Within GGA-PBEsol, the rutile tungsten dioxide(001) surface (film 8.0 angstroms in thickness) is found to have a surface energy of 1.88 J/m².

InGaPAs in I212121 was studied in GGA-PBEsol, where its theoretical band gap equals 0.49 eV.

Within GGA-PBEsol, MoW$_{3}$Si$_{8}$ in Pmmm, orthorhombic is found to have a density of states within about 0.4 eV of the Fermi level of 0.133 states/eV per atom.

Within PBE+D3, the antifluorite lithium selenide(111) surface (film 10.3 angstroms in thickness) is found to have a surface energy of 0.52 J/m².

Within GGA-PBE, a neutral germanium vacancy (V$_{\mathrm{Ge}}$) in SnGeO$_{4}$ in Cmmm, orthorhombic (24-atom simulation cell, with respect to the elemental phases) is found to have a formation energy of 10.89 eV.

Within WC, the Cu$_{2}$Pd$_{5}$(100) surface in C2/m, monoclinic (film 5.5 angstroms in thickness) is found to have a density of states within about 0.2 eV of the Fermi level of 1.457 states/eV per atom.

A neutral Cu vacancy (site 1 of 4) in PdCu7 in Pmmm (32-atom cell, Pd-rich) was studied in r²SCAN (remark: doubtful: it includes the strain energy of another functional's geometry), where its formation energy equals 0.97 eV.

Within GGA-PBE, Ge$_{4}$Te$_{3}$S in R3m, rhombohedral is found to have a shear modulus (Hill average) of 21.33 GPa, a Young's modulus (Hill average) of 53.37 GPa, an elastic constant C11 of 79.27 GPa, an elastic constant C12 of 20.09 GPa, an elastic constant C13 of 25.74 GPa and an elastic constant C33 of 37.64 GPa.

the MoTiGe$_{2}$(010) surface in P$\bar{6}$m2, hexagonal (film 6.1 angstroms in thickness) was studied in GGA-PBE, where its theoretical band gap equals 0.00 eV.

Within MACE-MPA-0 (machine-learned potential), the (010) surface of GeSiC in Imm2 (5.1 Å film) is found to have a surface energy of 1.32 J/m².

Within GGA-PBE, a nanosheet of Pt$_{3}$HfSe$_{8}$ in P2/m, monoclinic (thickness 1 layer) is found to have an electron affinity of 4.51 eV.

Within rev-vdW-DF2, Bi$_{2}$Sb$_{2}$S$_{3}$Se$_{3}$ in Cm, monoclinic is found to have a volume of 26.6 Å³ per atom.

Within RPBE, GeSi7 in Pm is found to have a theoretical widest gap near the Fermi level of 0.625 eV and a theoretical gap between filled and empty levels of 0.625 eV.

A neutral Cd vacancy in CdHfO3 in R3c (70-atom cell) was studied in GGA-PBEsol, where its mean outward shift of the defect site's first shell of neighbours equals 0.174 Å and its largest shift of a host atom equals 0.182 Å.

Within GGA-PBE, substitutional phosphorus on the silicon site (P$_{\mathrm{Si}}$) (site 4 of 4) in SnGe$_{7}$Si$_{4}$ in Cm, monoclinic (25% P substitution) is found to have a lattice constant a of 15.01 Å, a lattice constant b of 4.124 Å, a lattice constant c of 9.534 Å, a mean distance from the doped site to its 4 nearest neighbours of 2.434 Å and a change in volume per atom of 0.127 %.

Within GGA-PBE, Y4Bi2NbSbO14 in C2/m (remark: doubtful) is found to have a hole mass (harmonic mean over directions) of 2.124 m_e.